WReSe4 (P-6m2) (at 1 GPa) was studied in PBE+D3(BJ), where its lattice constant a equals 3.252 angstrom, its crystallographic density D$_{x}$ equals 9.886 g/cm^3, its mean nearest-neighbor separation equals 2.528 angstrom, its shortest W–neighbor distance in the first coordination shell equals 2.532 angstrom, its distance from tungsten to the furthest atom in its first coordination sphere equals 2.532 angstrom and its ΔV/V equals -2.245 %.
rhombohedral Hf$_{2}$Ti$_{3}$CN$_{4}$ (R3m, No. 160) (biaxial ε$_{∥}$ = -1%, (0001) plane) was studied in PBE, where its lattice constant a equals 3.086 angstrom, its lattice constant c equals 38.13 angstrom, its crystallographic density D$_{x}$ equals 9.011 g/cm^3, its mean nearest-neighbor separation equals 2.172 angstrom, its shortest N–neighbor distance in the first coordination shell equals 2.141 angstrom and its distance from nitrogen to the furthest atom in its first coordination sphere equals 2.277 angstrom.
Experimentally, unstrained HfO2 (phase not stated) has a density of 10.108 g/cm³ (X-ray diffraction). HfO2 (P42/nmc) (-3.6% biaxial strain in the (001) plane) was studied in PBEsol, where its lattice constant a equals 3.424 angstrom, its lattice constant c equals 5.230 angstrom, its crystallographic density D$_{x}$ equals 11.40 g/cm^3, its mean nearest-neighbor separation equals 2.020 angstrom, its shortest O–neighbor distance in the first coordination shell equals 2.020 angstrom and its distance from oxygen to the furthest atom in its first coordination sphere equals 2.020 angstrom.
Within PBEsol, orthorhombic ordered Hf$_{0.75}$Zr$_{0.25}$O$_{2}$ (Amm2, No. 38) (+2% [001] uniaxial strain) is found to have a lattice constant a of 3.554 angstrom, a lattice parameter b of 7.105 angstrom, a lattice constant c of 10.49 angstrom, a crystallographic density D$_{x}$ of 9.462 g/cm^3, a mean nearest-neighbor separation of 2.053 angstrom and a shortest Zr–neighbor distance in the first coordination shell of 2.064 angstrom.
Within PBE+U, ordered Rb1.5Na0.5CoF4 (P-3m1) is found to have a lattice constant a of 6.170 angstrom and a lattice constant c of 7.951 angstrom.
Within PBE+D3(BJ), monoclinic Sn$_{2}$GeSe$_{6}$ (C2/m, No. 12) (biaxial ε$_{∥}$ = +2.4%, (001) plane) is found to have a lattice constant a of 13.99 angstrom, a lattice parameter b of 3.858 angstrom, a lattice constant c of 8.726 angstrom, a crystallographic density D$_{x}$ of 5.710 g/cm^3, a mean nearest-neighbor separation of 2.644 angstrom and a shortest Ge–neighbor distance in the first coordination shell of 2.571 angstrom.
rhombohedral InGa$_{2}$AlO$_{6}$ (R3, No. 146) was studied in PBEsol, where its lattice constant a equals 5.088 angstrom, its lattice constant c equals 13.48 angstrom, its crystallographic density D$_{x}$ equals 6.218 g/cm^3, its mean nearest-neighbor separation equals 1.935 angstrom, its shortest O–neighbor distance in the first coordination shell equals 1.898 angstrom and its distance from oxygen to the furthest atom in its first coordination sphere equals 2.273 angstrom.
Within PBEsol, orthorhombic ordered MnP$_{0.5}$As$_{0.5}$ (Pmn2$_{1}$, No. 31) is found to have a lattice constant a of 3.231 angstrom, a lattice parameter b of 5.300 angstrom, a lattice constant c of 5.874 angstrom, a crystallographic density D$_{x}$ of 7.125 g/cm^3, a mean nearest-neighbor separation of 2.285 angstrom and a shortest As–neighbor distance in the first coordination shell of 2.336 angstrom.
Within PBEsol, tetragonal TiNiCu$_{2}$Al$_{8}$ (P422, No. 89) (biaxial ε$_{∥}$ = -1.2%, (110) plane) is found to have a lattice constant a of 6.058 angstrom, a lattice constant c of 4.885 angstrom, a crystallographic density D$_{x}$ of 4.165 g/cm^3, a mean nearest-neighbor separation of 2.498 angstrom, a shortest Cu–neighbor distance in the first coordination shell of 2.443 angstrom and a distance from copper to the furthest atom in its first coordination sphere of 2.608 angstrom.
Within r²SCAN, hexagonal Cr$_{2}$SbTe (P$\bar{6}$m2, No. 187) (biaxial ε$_{∥}$ = +2.4%, (0001) plane) is found to have a lattice constant a of 4.153 angstrom, a lattice constant c of 6.150 angstrom, a crystallographic density D$_{x}$ of 6.386 g/cm^3, a mean nearest-neighbor separation of 2.837 angstrom, a shortest Te–neighbor distance in the first coordination shell of 2.872 angstrom and a distance from tellurium to the furthest atom in its first coordination sphere of 2.872 angstrom.
Within PBE, rhombohedral ordered GaP$_{0.2}$As$_{0.8}$ (R3m, No. 160) (biaxial ε$_{∥}$ = -0.5%, (0001) plane) is found to have a lattice constant a of 4.010 angstrom, a lattice constant c of 49.46 angstrom, a crystallographic density D$_{x}$ of 4.914 g/cm^3, a mean nearest-neighbor separation of 2.447 angstrom, a shortest P–neighbor distance in the first coordination shell of 2.388 angstrom and a distance from phosphorus to the furthest atom in its first coordination sphere of 2.433 angstrom.
Within PBE+D3(BJ), hexagonal NbMoS$_{4}$ (P$\bar{6}$m2, No. 187) (-0.75% [11$\bar{2}$0] uniaxial strain) is found to have a lattice constant a of 3.223 angstrom, a lattice constant c of 11.96 angstrom, a crystallographic density D$_{x}$ of 4.919 g/cm^3, a mean nearest-neighbor separation of 2.427 angstrom, a shortest Nb–neighbor distance in the first coordination shell of 2.445 angstrom and a distance from niobium to the furthest atom in its first coordination sphere of 2.450 angstrom.
monoclinic Mg$_{3}$Cd$_{3}$Zn$_{2}$S$_{8}$ (C2/m, No. 12) (3 GPa) was studied in PBE, where its lattice constant a equals 24.35 angstrom, its lattice parameter b equals 3.701 angstrom, its lattice constant c equals 6.419 angstrom, its crystallographic density D$_{x}$ equals 4.596 g/cm^3, its mean nearest-neighbor separation equals 2.585 angstrom and its shortest Zn–neighbor distance in the first coordination shell equals 2.530 angstrom.
Within PBE, KLiH2Te2 (Pm) is found to have a lattice constant a of 4.804 angstrom, a lattice parameter b of 5.220 angstrom, a lattice constant c of 7.170 angstrom, a crystallographic density D$_{x}$ of 2.902 g/cm^3, a mean nearest-neighbor separation of 2.028 angstrom and a lattice angle β of the conventional cell of 105.2 deg.
Ga4PAs2Sb (Pm) was studied in PBE, where its lattice constant a equals 5.798 angstrom, its lattice parameter b equals 4.101 angstrom, its lattice constant c equals 8.224 angstrom, its crystallographic density D$_{x}$ equals 4.937 g/cm^3, its mean nearest-neighbor separation equals 2.469 angstrom and its lattice angle β of the conventional cell equals 90.04 deg.
Within PBEsol, tetragonal TlGaBi$_{2}$ (P4/mmm, No. 123) is found to have a lattice constant a of 4.714 angstrom, a lattice constant c of 5.000 angstrom, a crystallographic density D$_{x}$ of 10.34 g/cm^3 and a mean nearest-neighbor separation of 3.333 angstrom.